Calculated properties

Hf₂Si in No. 140, substitutional Nb on the Hf site, on 1 of 16 sublattice sites
functional: HSE06
energy of substitution: 0.12 eV

NaBaSrO₆At in No. 216
functional: HSE06
remark: doubtful
hole effective mass mh* harmonically averaged over directions: 1.583 m0

CoCuAl(100) surface in No. 11, 11.5 Å thick
functional: r2SCAN
surface formation energy: 1.88 J m⁻²

Ba2CN2Br2 in C2/m, (010) surface, 9.2 Å film
functional: r2SCAN+SOC
valence band maximum below the vacuum level: 4.82 eV

ordered In₀.₂₅Ga₀.₇₅P₀.₂₅As₀.₇₅(010) surface in No. 1, 8.1 Å thick
functional: LDA
remark: doubtful: it includes the strain energy of another functional's geometry
surface formation energy: 0.73 J m⁻²

In5Ga3Se5S3 in P3m1, P substituting for S (site 1 of 3), 1 in 9
functional: r2SCAN+D3(BJ)
remark: doubtful
total spin moment ms of the cell: 0.125 Bohr magnetons
largest atomic spin magnetic moment: 0.045 Bohr magnetons

MgAg2Cu, (110) film, about 11 Å thick
functional: HSE06
average DOS within approximately ±0.2 eV of the Fermi level: 0.268 states/eV per atom

W₂TiMoTe₈ in No. 156, neutral W vacancy (site 2 of 2), supercell size: 36 atoms
functional: r2SCAN+rVV10
average DOS within approximately ±0.4 eV of the Fermi level: 0.481 states/eV per atom